Computed values

Task: estimate the HSE06@PBE result for the (101) surface of HfGeO4 (I41/a) (8.8 Å film).
Answer: computed band gap 5.12 eV

Q: What does LDA give for a sheet of ReAg2Cl6 (R-3) (2 ML)?
A: The computed band gap is 0.39 eV.

Task: estimate the PBEsol result for the (1 0 0) surface plane of BAlN2 (Pmn2_1) (thickness t = 9.9 Å).
Answer: computed band gap 2.90 eV

Task: estimate the r2SCAN0 result for a (110) film of YSc2N3 (slab thickness ca. 9 Å, Miller indices {100} in the underlying cubic lattice, In substitution at the outermost Y positions).
Answer: computed band gap 2.48 eV